Computed values

formula	space group	system	method	remark	result
the second intermediate in the aqueous cleavage of the Si-Si bond of Si(SiH3)2(OH)-SiH3 (a cluster model of silicon) by HF	-	4 further explicit waters, etchant at 1 mol/L, associative path; at this point: with the bond broken and a new group on the center	ωB97M-V/SMD//B3LYP-D4	-	q_IAO(central Si) 1.07 e; intrinsic atomic orbital (IAO) charge of the departing silicon -0.23 e; Wiberg bond order of the new Si–F bond 0.57
free pair of neutral technetium and osmium atoms	-	lowest electronic state found, spin-unrestricted	scalar-relativistic MP2	less sure, as one determinant describes the pair poorly; unlike r2SCAN's	number of excess majority-spin electrons at a distance of 1.8 Å 1
Rh	Fm-3m	free-standing 1.35 nm thick (110) film, 10 atomic layers, 300 K, current along [001]	PBEsol + non-self-consistent spin-orbit coupling on rescaled r2SCAN geometries	not checked against measurements; functionals differ widely on its moments	ballistic conductance per unit width G/W 22.6 G₀/nm; ballistic conductance per unit area 1.31 ×10¹⁵ S/m²; ballistic conductance per unit area normalised by its bulk value 0.558; σ/σ_bulk (same constant τ) 0.316
hydroxylated (001) surface of monoclinic HfO2 with 7.6 bridging OH groups per nm²	-	band of the O-H stretch of hydrogen-bonded OH bonded to two Hf (2 modes per cell) at the reacting site before the step O-H* + SiMe3(NMe2) → O-SiMe3* + HNMe2, 1.1 nm² cell	rev-vdW-DF2	such values missed their lab check in r2SCAN+rVV10	intensity-weighted centroid of the harmonic frequencies 3248 cm^-1
SiClI2* → SiClI* + I* on Ru/Si-terminated RuSi(110) with the CsCl structure	-	-	harmonic transition-state theory on rev-vdW-DF2	this method missed its lab check on barriers	log10(k_f/s⁻¹) at 200 °C 7.5; log10(k_f/s⁻¹) at 300 °C 8.4; log10(k_f/s⁻¹) at 400 °C 9.0; log₁₀(k_−1/s⁻¹), reverse step, per site with θ = 1 for each reacting adsorbate, T = 300 °C 8.7
fluorinated α-Al2O3(0001), with 5.1 terminal F and 5.1 bridging F per nm²	-	etch step *AlF2 + HF(g) → *AlF2-F + H (on 1 O) (HF splitting its H-F bond), 1.37 nm² cell	r2SCAN+rVV10	not checked against measurements; a higher saddle may lie on the way; other bonds change too; the product isn't quite the equation's	activation energy of the reverse reaction 0.29 eV
gas-phase dissociative ionization e⁻ + HfCp2Me → HfCp2⁺ + CH3 + 2 e⁻	-	-	ωB97M-V//ωB97X-D3(BJ)	not checked against measurements	0 K thermochemical threshold energy 8.53 eV
gas-phase reaction SiH3CH3 → SiHCH3 + H2	-	-	CCSD(T)//PBE0-D3(BJ)	not checked against measurements	298 K enthalpy of reaction 234.8 kJ mol⁻¹
beta-Ga2O3	C2/m	Re on Ga's site, in its lowest form at each charge	DFT-HSE06	the supercell may bias an open shell's anisotropy; not checked against measurements	algebraically smallest eigenvalue of P_ij, the elastic dipole tensor, in the +1 charge state with E_F at the valence-band edge (positive if the crystal expands) 3.6 eV; intermediate principal value of the elastic dipole tensor (positive = expansive) for charge state +1, Fermi level at the VBM 5.8 eV; highest elastic dipole principal value for the defect with charge +1, Fermi level at the top of the valence band (expansion positive) 6.8 eV
non-crystalline In–Ga–Zn oxide with [In]:[Ga]:[Zn] = 2:2:1	-	In atom (with a share of the trapped electrons; neighbours O at 2.11, 2.17 and 2.19 Å; nearest metal In at 2.91 Å; 3.69 Å from the defect) at interstitial H (charge -1; as a hydroxyl; nearest metals Zn at 2.5 Å, Ga at 2.5 Å, In at 2.8 Å, Zn at 2.8 Å and In at 3.0 Å)	DFT-r2SCAN	a learned potential made the glass; metals trap two of the electrons, and in HSE06 such forms are almost never as stable as charge +1	s-electron gain inside the atomic sphere vs. the same atom with no defect 0.14
clean Ru(0001)	-	Cl atom (in AlCl2; bonded to Al) of reacted AlCl3 (split into AlCl2 (on Ru) and Cl (on Ru)), coverage 0.99 per nm²	PBEsol ΔSCF on r2SCAN+rVV10 geometries	its lab check passed, but had no case like this; other products may be lower	E_B(Cl 2p3/2) (E_F = 0, calibrated to one experimental line) 198.35 eV
methylated a-SiO2 (SiOCH model) with 2.8 Si-CH3 and 1.4 OH per nm²	-	reaction O-H* + Ru(EtCp)(NC4H4) → O-Ru(NC4H4)* + EtCpH (Ru(EtCp)(NC4H4) = (ethylcyclopentadienyl)(pyrrolyl)ruthenium), 1.45 nm² cell	optB88-vdW//r2SCAN+rVV10	not checked against measurements; one patch of a glass that a learned potential made; the slab may have a lower form	ΔE_rxn (separated reactants → adsorbed products) 0.05 eV; reaction energy from the separated reactants to the separated products 1.97 eV; energy of desorption of the volatile product 1.92 eV